{"compound": "tausonite (strontium titanate)", "system": "Al_Ti, chemical potentials referenced to the elemental phases", "method": "HSE06", "remark": "a hybrid suits this metal reservoir poorly; not checked against measurements", "charge-state +1 formation energy (E_F at the VB maximum) [eV]": 2.51}
{"compound": "MgZn7Se8", "space_group": "F-43m", "system": "Ta_Mg, ordered phase of the alloy, optimal growth conditions for incorporation, chemical potentials of -0.07 eV (Ta) and -1.49 eV (Mg) relative to their elemental references", "method": "r²SCAN with HSE06 band edges", "remark": "an unsure finite-size correction; not checked against measurements", "charge-state +3 formation energy (E_F at the VB maximum) [eV]": -1.03}
{"compound": "Pb2ZrTiO6", "space_group": "R3m", "system": "Mn on Ti's site, in the growth that favours it most, with chemical potentials relative to the elements of -2.02 eV for Mn and -5.74 eV for Ti", "method": "r²SCAN with HSE06 band edges", "remark": "not checked against measurements", "charge-state +1 formation energy (E_F at the VB maximum) [eV]": 0.56, "charge-state 0 formation energy (E_F at the VB maximum) [eV]": 0.43, "charge-state -1 formation energy (E_F at the VB maximum) [eV]": 2.64, "charge-state -2 formation energy (E_F at the VB maximum) [eV]": 5.13, "E_form (E_F at midgap) [eV]": 0.43}
{"compound": "hafnium silicate", "space_group": "I41/amd", "system": "K_Si, under the most favourable growth conditions for the dopant, Δμ_K = -2.91 eV and Δμ_Si = -7.1 eV relative to the elemental phases", "method": "r²SCAN with HSE06 band edges + a polaron self-interaction correction", "remark": "not converged with the cell's size; not checked against measurements", "charge-state -2 formation energy (E_F at the VB maximum) [eV]": 13.93}
{"compound": "GaAl3P4", "space_group": "P-43m", "system": "Ba_Al, ordered phase of the alloy, optimal growth conditions for incorporation, chemical potentials of -2.41 eV (Ba) and -1.19 eV (Al) relative to their elemental references", "method": "r²SCAN with HSE06 band edges + a polaron self-interaction correction", "remark": "not converged with the cell's size; not checked against measurements", "charge-state 0 formation energy (E_F at the VB maximum) [eV]": 4.03, "E_form (E_F at midgap) [eV]": 4.03}
{"compound": "CuAu-ordered GaAlAs2", "space_group": "P-4m2", "system": "Ga-site vanadium, ordered phase of the alloy, optimal growth conditions for incorporation, chemical potentials of -1.33 eV (V) and -0.9 eV (Ga) relative to their elemental references", "method": "r²SCAN with HSE06 band edges", "remark": "not checked against measurements", "charge-state +2 formation energy (E_F at the VB maximum) [eV]": 1.66, "charge-state +1 formation energy (E_F at the VB maximum) [eV]": 1.27, "charge-state 0 formation energy (E_F at the VB maximum) [eV]": 1.21, "charge-state -1 formation energy (E_F at the VB maximum) [eV]": 2.78, "charge-state -2 formation energy (E_F at the VB maximum) [eV]": 5.19, "E_form (E_F at midgap) [eV]": 1.21}
{"compound": "rhombohedral BaTiO3", "space_group": "R3m", "system": "Ir on Ba's site, with the pure elements as reservoirs", "method": "HSE06", "remark": "a hybrid suits this metal reservoir poorly; not checked against measurements", "charge-state +1 formation energy (E_F at the VB maximum) [eV]": 5.73, "charge-state 0 formation energy (E_F at the VB maximum) [eV]": 8.45, "charge-state -1 formation energy (E_F at the VB maximum) [eV]": 11.22}
{"compound": "zirconium silicate", "space_group": "I41/amd", "system": "Ce_Si, under the most favourable growth conditions for the dopant, Δμ_Ce = -8.97 eV and Δμ_Si = -7.11 eV relative to the elemental phases", "method": "r²SCAN with HSE06 band edges", "remark": "not converged with the cell's size; not checked against measurements", "charge-state +2 formation energy (E_F at the VB maximum) [eV]": 2.17, "charge-state 0 formation energy (E_F at the VB maximum) [eV]": 4.37, "charge-state -1 formation energy (E_F at the VB maximum) [eV]": 9.13, "E_form (E_F at midgap) [eV]": 4.37}